| crystal | space group | system | functional | ionization energy [eV] |
|---|---|---|---|---|
| Ge5SiP6 | Cm | sheet, 1 layer | PBE+D3(BJ) | 5.65 |